Simulation summary

- pristine Al(111), C atom (bonded to H and 2 C; one of 2 alike) of intact adsorbed CoCp(CO)2, coverage = 0.91/nm2: PBEsol ΔSCF on r²SCAN+rVV10 geometries (remark: not checked against measurements; partly dissociated, with a bond stretched by over 18%) core-level C 1s binding-energy shift (relative to C bonded to H, 2 C and Co in gaseous CoCp(CO)2, after adding the adsorbate-free surface's work function) -3.02 eV
- Ge vacancy with added H near the interface of pseudomorphic Si0.5Ge0.5 on Si(001), depth in Si0.5Ge0.5 = 3.5 Å, relative to interface 1: r2SCAN (remark: one site in one model; shallow levels aren't counted) stable charge with the Fermi level at the VBM of Si0.5Ge0.5 0.00 e, stable charge with the Fermi level at the CBM of Si0.5Ge0.5 -1 e
- rearranged form of fluorinated α-Al2O3(1-102), with terminal F and bridging F, after adsorbing 4.9 HF per nm², surface area of 1.22 nm² per cell: HSE06//r²SCAN+rVV10 (remark: a rebuilt layer, which a real surface needn't reach) highest occupied level of the slab's upper half (relative to vacuum) -9.40 eV, lowest unoccupied level of the slab's upper half (relative to vacuum) -1.81 eV
- gaseous TaF4(NiPr2), name: (diisopropylamido)tetrafluorotantalum: binary-encounter-Bethe (BEB) theory on G0W0 levels//ωB97X-D3(BJ) (remark: not checked against measurements) electron-impact ionization rate coefficient (Maxwellian electrons, kT = 2 eV) 2.7e-16 m³/s, electron-impact ionization rate coefficient (Maxwellian electrons, kT = 3 eV) 2.9e-15 m³/s, electron-impact ionization rate coefficient (Maxwellian electrons, kT = 5 eV) 2.4e-14 m³/s, electron-impact ionization rate coefficient (Maxwellian electrons, kT = 10 eV) 1.5e-13 m³/s